r2SCAN+rVV10 run on cubic rocksalt (B1) AlN with zinc and zirconium substituting 16.7% and 16.7% of the cations, respectively, stress-free, Al32Zn8Zr8N48 SQS supercell, one configuration finished: average QTAIM atomic charge of Al = 2.53 e, average QTAIM atomic charge of Zr = 2.36 e, average QTAIM atomic charge of Zn = 1.17 e, average QTAIM atomic charge of N = -2.27 e
PBEsol ΔSCF on r2SCAN+rVV10 geometries run on bare Mo(110), C atom (in CO; bonded to O, and to 3 Mo of the surface) of reacted tricarbonyl(2,3-dimethylbutadiene)ruthenium (split into C8H10O2Ru (on Mo) and CO (on Mo)), coverage 0.89 per nm² (remark: not checked against measurements; other products may be lower) finished: shift in carbon 1s binding energy, after adding the work function of the surface without adsorbates, from that of carbon bonded to oxygen and ruthenium in Ru(dmbd)(CO)3 vapor = -3.23 eV
CCSD(T)//PBE0-D3(BJ) run on gas-phase reaction SeHEt → Se + C2H6 (remark: not checked against measurements) finished: ΔH_298K for the reaction = 151.0 kJ/mol
ωB97M-V/SMD//B3LYP-D4 run on second intermediate in the aqueous oxidation of the Si-Si bond of SiH2(OH)-SiH(SiH3)2 (a cluster model of silicon) by peracetic acid, 3 further explicit waters, etchant at 1 mol/L, multistep oxidation; at this point: adduct finished: Wiberg bond order (WBO) of the silicon–silicon bond to the leaving group = 0.94, IAO charge on the central Si atom = 0.86 e, IAO charge q(Si) of the leaving atom = -0.05 e